bilayer with arsenene on top of GaSe
functional: r²SCAN+rVV10 with HSE06 band edges
remark: this method failed a lab check: barrier for holes
VBO (GaSe relative to arsenene): -0.670 eV